{"compound": "beta-Si3N4", "space_group": "P63/m", "system": "interstitial Al, charge +3", "method": "r²SCAN", "distance from Al to N (the 6 nearest N) [Å]": 2.27, "stretching force constant between Al and N (the 6 nearest N) [eV/Å²]": -1.8}